Computed values

[r2SCAN+rVV10 with HSE06 band edges + a hydrogenic model with r2SCAN's band mass] 2H-MoSe2, As-for-Se substitution (remark: this method missed its lab check): transition level above valence band (0/-1) = 0.08 eV, transition level below conduction band (0/-1) = 1.31 eV